First-principles data

crystal, space group, case, functional, substitutional energy [eV]
CaCoGa4, P21/m, "Ir substituting for Co, 1 in 4", PET-OMat-S (machine-learned potential), -0.7